When the Ba3RuO7(001) surface (space group No. 127) (terminated by a half-occupied layer of O over Ba2O) is calculated with r2SCAN meta-GGA, the work function φ is 4.0 eV.